First-principles data

## GB diffusion of N in bcc Mo (along the Σ5(210)[001] STGB)
DFT (r2SCAN) results
remark: this method missed its lab check
segregation energy from its most stable site in bulk Mo (negative if bound): -2.26 eV

## Ti diffusion along the coincidence interface of Mo(001) with TiN(001), 8:9 coincidence cell, rotation angle 45°, TiN strained by -0.7% and -0.7%
DFT (r2SCAN) results
remark: this method missed its lab check; an idealized interface
segregation energy from its most stable site in bulk Mo (negative if bound): -0.25 eV